{"compound": "Mo", "space_group": "Im-3m, cubic", "system": "Pb impurity on the (110) surface, unreconstructed vicinal (5 4 -1) surface, steps along [1-11], terrace width 11.5 Å, one Pb atom per 8.1 Å of step length", "method": "RPBE on rescaled PBEsol geometries", "remark": "the same calculation in r2SCAN+rVV10 missed its lab check", "step-edge binding energy E_b (most favourable terrace site to most favourable step site, positive for attraction to the step) [eV]": 0.33, "ΔE_step per unit step length (Pb, terrace → step) [meV/Å]": -40, "log10 enrichment factor of the preferred step site over the preferred terrace site from dilute-limit Boltzmann statistics at 25 °C": 5.6, "log10 enrichment factor of the preferred step site over the preferred terrace site from dilute-limit Boltzmann statistics at 200 °C": 3.5, "log10 enrichment factor of the preferred step site over the preferred terrace site from dilute-limit Boltzmann statistics at 400 °C": 2.5}
{"compound": "Rh", "space_group": "Fm-3m, cubic", "system": "Mn impurity on the (111) surface, unreconstructed stepped (332) surface with 12.3 Å wide terraces separated by close-packed, {111}-microfaceted B steps, one Mn every 8.0 Å along the step direction", "method": "LDA on rescaled PBEsol geometries", "remark": "the same calculation in r2SCAN+rVV10 missed its lab check; a single point with large forces left, so relaxing it would change the energy", "step-edge binding energy E_b (most favourable terrace site to most favourable step site, positive for attraction to the step) [eV]": 0.18, "ΔE_step per unit step length (Mn, terrace → step) [meV/Å]": -22, "log10 enrichment factor of the preferred step site over the preferred terrace site from dilute-limit Boltzmann statistics at 25 °C": 3.0, "log10 enrichment factor of the preferred step site over the preferred terrace site from dilute-limit Boltzmann statistics at 200 °C": 1.9, "log10 enrichment factor of the preferred step site over the preferred terrace site from dilute-limit Boltzmann statistics at 400 °C": 1.3}